First-principles data

- KCuMnS2 (space group I-4m2, no. 119): r2SCAN volume 20.4 Å³/atom